First-principles data

When gaseous RuI(CO)2⁻ (singlet, anion of: dicarbonyliodoruthenium) is calculated with ωB97X-D3(BJ), the d(Ru–I) is 2.638 angstrom, the distance from central Ru to ligand C is 1.790 angstrom, the C–Ru–C angle is 83 degrees, the smallest C–Ru–I bond angle is 135 degrees and the maximum bond angle θ(C-Ru-I) is 142 degrees.